GeSi2O6 [No. 15] was studied in r2SCAN, where its average on-site force constant of Ge equals 640 N/m, its average on-site force constant of Si equals 772 N/m and its average on-site force constant of O equals 383 N/m.
Within r2SCAN+rVV10, C10H14B2Cl4MnN2O4 [No. 2] is found to have an average on-site force constant of N of 889 N/m, an average on-site force constant of H of 238 N/m, an average on-site force constant of Mn of 81 N/m, an average on-site force constant of B of 653 N/m, an average on-site force constant of C of 803 N/m and an average on-site force constant of O of 516 N/m.
Within r2SCAN, Ag3(AsO4)2 [No. 14] is found to have an average on-site force constant of Ag of 169 N/m, an average on-site force constant of As of 655 N/m and an average on-site force constant of O of 229 N/m.
Within r2SCAN, KNaSmNbO5 [P4/nmm] is found to have an average on-site force constant of K of 32 N/m, an average on-site force constant of Na of 82 N/m, an average on-site force constant of Sm of 188 N/m, an average on-site force constant of Nb of 643 N/m and an average on-site force constant of O of 196 N/m.
CuV2O6 [P-1] was studied in r2SCAN, where its average on-site force constant of Cu equals 205 N/m, its average on-site force constant of V equals 652 N/m and its average on-site force constant of O equals 258 N/m.
Within r2SCAN, kieserite-type MgSeO4·H2O [No. 15] is found to have an average on-site force constant of Mg of 163 N/m, an average on-site force constant of H of 249 N/m, an average on-site force constant of Se of 995 N/m and an average on-site force constant of O of 340 N/m.
Within r2SCAN, Ca3WO6 [No. 148] is found to have an average on-site force constant of Ca of 151 N/m, an average on-site force constant of W of 602 N/m and an average on-site force constant of O of 203 N/m.
Within r2SCAN, As2O5 [No. 19] is found to have an average on-site force constant of As of 651 N/m and an average on-site force constant of O of 301 N/m.
SrAs [No. 189] was studied in r2SCAN+rVV10, where its average on-site force constant of Sr equals 78 N/m and its average on-site force constant of As equals 92 N/m.
Within r2SCAN+U, BiCoTeO6 [No. 163] is found to have an average on-site force constant of Bi of 137 N/m, an average on-site force constant of Co of 493 N/m, an average on-site force constant of Te of 706 N/m and an average on-site force constant of O of 232 N/m.
3R-TaSe2 was studied in r2SCAN+rVV10, where its average on-site force constant of Ta equals 234 N/m and its average on-site force constant of Se equals 160 N/m.
Within r2SCAN, thenardite-type Cd2SiO4 is found to have an average on-site force constant of Cd of 141 N/m, an average on-site force constant of Si of 689 N/m and an average on-site force constant of O of 262 N/m.
Within r2SCAN, K3Gd(BH4)6 [P21/c] is found to have an average on-site force constant of K of 23 N/m, an average on-site force constant of Gd of 173 N/m, an average on-site force constant of B of 497 N/m and an average on-site force constant of H of 141 N/m.
Y(BH4)3 [Fm-3c] was studied in r2SCAN, where its average on-site force constant of Y equals 176 N/m, its average on-site force constant of B equals 506 N/m and its average on-site force constant of H equals 143 N/m.
Within r2SCAN+rVV10, ordered In0.5Al0.5S [No. 12] is found to have an average on-site force constant of In of 30 N/m, an average on-site force constant of Al of 205 N/m and an average on-site force constant of S of 133 N/m.
LaNiSi [I41md] was studied in r2SCAN, where its average on-site force constant of La equals 87 N/m, its average on-site force constant of Ni equals 81 N/m and its average on-site force constant of Si equals 110 N/m.
Within r2SCAN+U, Bi2ZnCoO6 [No. 146] is found to have an average on-site force constant of Bi of 184 N/m, an average on-site force constant of Zn of 132 N/m, an average on-site force constant of Co of 427 N/m and an average on-site force constant of O of 155 N/m.
Ca2VO3 [No. 164] was studied in r2SCAN+U, where its average on-site force constant of Ca equals 170 N/m, its average on-site force constant of V equals 185 N/m and its average on-site force constant of O equals 147 N/m.
BaSn3O4 [No. 190] was studied in r2SCAN, where its average on-site force constant of Ba equals 82 N/m, its average on-site force constant of Sn equals 214 N/m and its average on-site force constant of O equals 155 N/m.
Within r2SCAN, Ba4ZrN4 [No. 2] is found to have an average on-site force constant of Ba of 84 N/m, an average on-site force constant of Zr of 377 N/m and an average on-site force constant of N of 112 N/m.
Within r2SCAN+U, SrCoRuO6 [No. 149] is found to have an average on-site force constant of Sr of 81 N/m, an average on-site force constant of Co of 486 N/m, an average on-site force constant of Ru of 623 N/m and an average on-site force constant of O of 222 N/m.
Rb2Zr(IO3)6 [No. 148] was studied in r2SCAN, where its average on-site force constant of Rb equals 34 N/m, its average on-site force constant of Zr equals 342 N/m, its average on-site force constant of I equals 598 N/m and its average on-site force constant of O equals 213 N/m.
Within r2SCAN, CaAl4O7 [No. 15] is found to have an average on-site force constant of Ca of 156 N/m, an average on-site force constant of Al of 431 N/m and an average on-site force constant of O of 292 N/m.
ordered Sc2Te2.5S0.5 [No. 12] was studied in r2SCAN+rVV10, where its average on-site force constant of Sc equals 95 N/m, its average on-site force constant of Te equals 95 N/m and its average on-site force constant of S equals 76 N/m.
GaTaO4 [No. 33] was studied in r2SCAN, where its average on-site force constant of Ga equals 250 N/m, its average on-site force constant of Ta equals 505 N/m and its average on-site force constant of O equals 244 N/m.
Within r2SCAN, Sr3Al2Ge2 [Immm] is found to have an average on-site force constant of Sr of 59 N/m, an average on-site force constant of Al of 106 N/m and an average on-site force constant of Ge of 84 N/m.
Within r2SCAN, BaP3 [No. 12] is found to have an average on-site force constant of Ba of 68 N/m and an average on-site force constant of P of 156 N/m.
InAl2P3 [Cc] was studied in r2SCAN, where its average on-site force constant of In equals 150 N/m, its average on-site force constant of Al equals 175 N/m and its average on-site force constant of P equals 187 N/m.
Cr2Al [No. 139] was studied in r2SCAN, where its average on-site force constant of Cr equals 179 N/m and its average on-site force constant of Al equals 154 N/m.
Ag3TaSe2S2 [No. 35] was studied in r2SCAN+rVV10, where its average on-site force constant of Ag equals 68 N/m, its average on-site force constant of Ta equals 351 N/m, its average on-site force constant of Se equals 137 N/m and its average on-site force constant of S equals 155 N/m.
Within r2SCAN+rVV10, SrSn4Se8 [No. 166] is found to have an average on-site force constant of Sr of 63 N/m, an average on-site force constant of Sn of 113 N/m and an average on-site force constant of Se of 79 N/m.
Within r2SCAN+rVV10, Sr4AsPBr2 [No. 10] is found to have an average on-site force constant of Sr of 74 N/m, an average on-site force constant of As of 98 N/m, an average on-site force constant of P of 94 N/m and an average on-site force constant of Br of 31 N/m.